* Cu2 Sc1 Te4 Y1 (P2/m): r²SCAN phonon thermal conductivity κph in the direction where it is highest, from the Boltzmann equation with r2SCAN at 300 K 2.32 W/(m K)
* Ga1 Mg2 N4 P1 (Pmn21), (1 1 0)-oriented surface: r²SCAN surface energy σ 1.48 J/m2
* Cl2 Li5 P1 Se4 (Amm2), (1 2 0)-oriented surface: r2SCAN+rVV10 (remark: perhaps lowered by a distortion) surface energy σ 0.35 J/m2
* Sc3GaO6 (Cmc21): r²SCAN phonon thermal conductivity κph in the direction where it is highest, from the Boltzmann equation with r2SCAN at 300 K 5.59 W/(m K)
* F6 Ir1 Ni1 (R-3): r²SCAN modulus of elasticity in shear 31 GPa, Young's modulus 76 GPa
* As1 Nd1 O1 Zn1 (P4/nmm): r²SCAN (remark: 4f moments left out) net magnetic moment μ 0.00 μB/atom
* Co4 Fe1 (I4/m), j: 1.5, double counting: fixed, bands: r2scan, kelvin: 600: r2SCAN+DMFT at 600 K with J = 1.5 eV and a fixed double counting, paramagnetic, with an assumed rate for phonons ρ (paramagnetic, DMFT, T = 600 K) 91 μΩ-cm, paramagnetic-state thermoelectric power at 600 K from dynamical mean-field theory 8 μV K⁻¹
* C2 Nb2 Ti1 (R-3m): GGA-PBEsol E_f -0.72 eV atom⁻¹
* Ag2 Ca4 O7 (P21/c): r2SCAN+U bulk modulus B0 94 GPa
* Zn3MnS4 (P3m1): HSE06, on the structure from r2SCAN+rVV10, of the electrons alone, at long wavelengths linear birefringence 0.012, index of refraction 2.266
* Cu2 Si1 Te3 (Cc): HSE06 with independent particles, at long wavelengths Δn(ω→0) (IPA on HSE06 bands) 0.150, long-wavelength refractive index (HSE06-IPA) 3.21
* Li1 Se4 Ta2 (Pnnm): r2SCAN+rVV10, from the Fermi surface directionally averaged Drude plasma energy 2.54 eV